First-principles data

When SnCa3Te4 (I4/mmm, tetragonal) is calculated with an independent-particle absorption spectrum (r2SCAN+rVV10, shifted to HSE06's gap), the refractive-index anisotropy at 589 nm is 0.772, the index of refraction n for 589 nm light is 2.38 and the computed optical absorption edge minus bandgap is 0.00 eV.
When Na2Lu2B2TeO10 (P21/c) is calculated with an independent-particle absorption spectrum (r2SCAN, shifted to HSE06's gap), the refractive-index anisotropy at 589 nm is 0.016, the index of refraction n for 589 nm light is 1.80 and the computed optical absorption edge minus bandgap is 0.45 eV.
When beta-SnF2 (P212121) is calculated with an independent-particle absorption spectrum (r2SCAN, shifted to HSE06's gap), the refractive-index anisotropy at 589 nm is 0.044, the index of refraction n for 589 nm light is 1.86 and the computed optical absorption edge minus bandgap is 0.70 eV.
We ran an independent-particle absorption spectrum (r2SCAN, shifted to HSE06's gap) on AgMoO6As (Pbca, orthorhombic) and found that its refractive-index anisotropy at 589 nm is 0.194, its index of refraction n for 589 nm light is 2.19 and its computed optical absorption edge minus bandgap is 0.12 eV.
When In2SiS3 (P-1) is calculated with an independent-particle absorption spectrum (r2SCAN+rVV10, shifted to HSE06's gap), the refractive-index anisotropy at 589 nm is 0.738, the index of refraction n for 589 nm light is 3.45 and the computed optical absorption edge minus bandgap is 0.30 eV.
We ran an independent-particle absorption spectrum (r2SCAN, shifted to HSE06's gap) on K6SrO4 (P-43m) and found that its refractive-index anisotropy at 589 nm is 0.000, its index of refraction n for 589 nm light is 1.71 and its computed optical absorption edge minus bandgap is 0.67 eV.
When K2O2 (dipotassium peroxide) (Cmce, orthorhombic) is calculated with an independent-particle absorption spectrum (r2SCAN, shifted to HSE06's gap), the refractive-index anisotropy at 589 nm is 0.116, the index of refraction n for 589 nm light is 1.59 and the computed optical absorption edge minus bandgap is 0.25 eV.
When HfCuKSe3 (Cmcm, orthorhombic) is calculated with an independent-particle absorption spectrum (r2SCAN+rVV10, shifted to HSE06's gap), the refractive-index anisotropy at 589 nm is 0.760, the index of refraction n for 589 nm light is 3.15 and the computed optical absorption edge minus bandgap is 0.08 eV.
We ran an independent-particle absorption spectrum (r2SCAN+rVV10, shifted to HSE06's gap) on Sr3P4 (Fdd2, orthorhombic) and found that its refractive-index anisotropy at 589 nm is 0.677, its index of refraction n for 589 nm light is 3.50 and its computed optical absorption edge minus bandgap is 0.26 eV.
We ran an independent-particle absorption spectrum (r2SCAN, shifted to HSE06's gap) on TiCdS3 (I-42d, tetragonal) and found that its refractive-index anisotropy at 589 nm is 0.048, its index of refraction n for 589 nm light is 2.70 and its computed optical absorption edge minus bandgap is 0.25 eV.
We ran an independent-particle absorption spectrum (r2SCAN, shifted to HSE06's gap) on Ca11Si4O18S (I4/mmm, tetragonal) and found that its refractive-index anisotropy at 589 nm is 0.015, its index of refraction n for 589 nm light is 1.77 and its computed optical absorption edge minus bandgap is 0.11 eV. As measured, Ca11Si4O18S (jasmundite, I-4m2) has a refractive index of 1.75 (at 589 nm).
We ran an independent-particle absorption spectrum (r2SCAN, shifted to HSE06's gap) on K16Si7O12 (P-43n, cubic) and found that its refractive-index anisotropy at 589 nm is 0.000, its index of refraction n for 589 nm light is 2.03 and its computed optical absorption edge minus bandgap is 0.04 eV.
We ran an independent-particle absorption spectrum (r2SCAN, shifted to HSE06's gap) on ilmenite SnTiO3 and found that its refractive-index anisotropy at 589 nm is 0.132, its index of refraction n for 589 nm light is 2.38 and its computed optical absorption edge minus bandgap is 0.50 eV.
We ran an independent-particle absorption spectrum (r2SCAN+rVV10, shifted to HSE06's gap) on SnHg2F4 (I4/m, tetragonal) and found that its refractive-index anisotropy at 589 nm is 0.554, its index of refraction n for 589 nm light is 2.42 and its computed optical absorption edge minus bandgap is 0.07 eV.
When Hg6PF9Te4 (P3m1, trigonal) is calculated with an independent-particle absorption spectrum (r2SCAN, shifted to HSE06's gap), the refractive-index anisotropy at 589 nm is 0.012, the index of refraction n for 589 nm light is 2.45 and the computed optical absorption edge minus bandgap is 0.15 eV.
We ran an independent-particle absorption spectrum (r2SCAN+rVV10, shifted to HSE06's gap) on ordered Ga0.5Al0.5Se (R3m, rhombohedral) and found that its refractive-index anisotropy at 589 nm is 0.017, its index of refraction n for 589 nm light is 2.76 and its computed optical absorption edge minus bandgap is 0.70 eV.
We ran r²SCAN on BiAlRb2H2 (Imm2, orthorhombic) (gap: own, wavelength: 589, thickness: 500) and found that its refractive-index anisotropy at 589 nm is 0.983.
When TaCsN2 (I-42d, tetragonal) is calculated with an independent-particle absorption spectrum (r2SCAN+rVV10, shifted to HSE06's gap), the refractive-index anisotropy at 589 nm is 0.009, the index of refraction n for 589 nm light is 2.48 and the computed optical absorption edge minus bandgap is 0.08 eV.
When Rb4Hg3Sn3F18 (C2/m) is calculated with an independent-particle absorption spectrum (r2SCAN+rVV10, shifted to HSE06's gap), the refractive-index anisotropy at 589 nm is 0.395, the index of refraction n for 589 nm light is 1.77 and the computed optical absorption edge minus bandgap is 0.15 eV.
When CuNaCO3 (P2_1/m, monoclinic) is calculated with an independent-particle absorption spectrum (r2SCAN+rVV10, shifted to HSE06's gap), the refractive-index anisotropy at 589 nm is 0.358, the index of refraction n for 589 nm light is 1.93 and the computed optical absorption edge minus bandgap is 0.48 eV.
We ran r²SCAN on TlAu(CN)4 (C2/m) (gap: own, wavelength: 589, thickness: 500) and found that its refractive-index anisotropy at 589 nm is 0.351 and its Abbe number (ν_d) is 22.9.
When BiTlCs2H2 (Imm2, orthorhombic) (gap: own, wavelength: 589, thickness: 500) is calculated with r²SCAN, the refractive-index anisotropy at 589 nm is 0.949.
When Sn2InI5 (I4/mcm, tetragonal) is calculated with an independent-particle absorption spectrum (r2SCAN+rVV10, shifted to HSE06's gap), the refractive-index anisotropy at 589 nm is 0.245, the index of refraction n for 589 nm light is 3.20 and the computed optical absorption edge minus bandgap is 0.52 eV.
We ran r²SCAN on RbSbS2 (C2/c, monoclinic) (gap: own, wavelength: 589, thickness: 500) and found that its refractive-index anisotropy at 589 nm is 1.009.